Simulation summary

Crystal & Case & Method & Remark & Electronic energy of the first transition structure (Si–O formation accompanied by H transfer) measured from the reactants at infinite separation [kJ mol⁻¹] \\
\hline
aqueous cleavage of the Si-C bond of SiF$_3$-CH$_2$F (a cluster model of a low-k film, as made or after a plasma) by OH⁻ & extra explicit waters: 3, etchant: 1 M, mechanism: associative & ωB97M-V/SMD//B3LYP-D4 & this method missed its lab check; no saddle was found, so a constrained structure stands in for it & -22.3 \\